## MgO [Fm-3m], N on O's site next to a vacancy of Mg, charge -2, spin 1/2, about C4v symmetry, nucleus: Mg with 5 O at 2.07 to 2.11 Å and 1 N at 2.10 Å, 2.1 Å from the atom with the most spin
hybrid DFT (HSE06) results
e²qQ/h for ²⁵Mg: 1.03 MHz
asymmetry parameter η: 0.00
net spin within the atom's Voronoi cell: 0.057 electrons
net s-electron spin within the atom's projector augmented-wave sphere: 0.008 electrons
Np↑ − Np↓ in the atom's PAW sphere: 0.013 electrons
integrated d spin density inside the atomic PAW sphere: 0.007 electrons

## alpha-quartz SiO2 [P3221], B on Si's site next to Mg on Si's site, charge 0, spin 1/2, about C1 symmetry, nucleus: Mg with 4 O at 1.82 to 2.25 Å, part of the defect, 2.12 Å from the atom with the most spin
PBEsol on HSE06 geometries results
e²qQ/h for ²⁵Mg: -23.7 MHz
net spin within the atom's Voronoi cell: -0.002 electrons

## 4H-carborundum [P63mc, #186], magnesium incorporated on the silicon sublattice, 4H polytype, charge +1, spin 3/2, on the quasi-cubic site of Si, about C3v symmetry, nucleus: Mg with 4 C at 2.11 to 2.16 Å, part of the defect, 2.11 Å from the atom with the most spin
hybrid DFT (HSE06) results
e²qQ/h for ²⁵Mg: 2.80 MHz
asymmetry parameter η: 0.00
net spin within the atom's Voronoi cell: 0.152 electrons
net s-electron spin within the atom's projector augmented-wave sphere: -0.013 electrons
Np↑ − Np↓ in the atom's PAW sphere: 0.058 electrons
integrated d spin density inside the atomic PAW sphere: 0.021 electrons